Calculated properties

In2GaAlS6 in R3 by PBE => formation enthalpy -0.63 eV per atom